{"compound": "(20-21)-oriented hexagonal CaRh3Zn2 surface", "space_group": "P6/mmm", "method": "DFT-PBEsol", "vacuum work function [eV]": 4.13}
{"compound": "(021)-oriented orthorhombic WPt2 surface", "space_group": "Cmcm", "method": "DFT-r2SCAN", "vacuum work function [eV]": 5.34}